DFT results

* Cl substituting for Si at the (111) twin boundary in MnP-type NiSi, substituting for Si 1.1 Å from the boundary plane, one solute atom per 1.14 nm²: DFT (r2SCAN) (remark: not checked against measurements) energy of the segregated solute minus that of the solute on a substitutional site in bulk NiSi -0.43 eV